Simulation summary

InAl4PAs4 (space group Imm2)
functional: MS-B86bl
volume per atom: 23.9 Å3/atom